DFT results

| Compound | System | Theory | Remark | d(O–Hf), shortest bond of the O atom [Å] |
|---|---|---|---|---|
| O interstitial in an electrode/dielectric/electrode stack of (001)-oriented monoclinic HfO2 between TaN(001) | 2.0 Å from the outermost atomic plane of the electrode at interface 2, 7.5×10¹³ cm⁻² | r2SCAN | one site in one model | 1.97 |